crystal  symmetry  case  functional  remark  valence band maximum below the vacuum level [eV]
GaAlAsSb  R3m  (11-20) surface, 6.3 Å film  GGA-PBEsol  -  4.98
KLiMgO₂  C2/m, #12  (1 0 0)-oriented surface, 9.3 Å film  GGA-PBEsol  -  4.44
NaHgPS₄  I4̄, #82  (1 0 0)-oriented surface, 9.5 Å film  LDA  doubtful: the cells may differ in a second way, such as a distortion that only some of them made, so their differences needn't come from the stated change  5.63
BaCaSn  -  (001) thin film, about 10 Å thick, with Sr for the outermost Ba  r²SCAN  -  2.72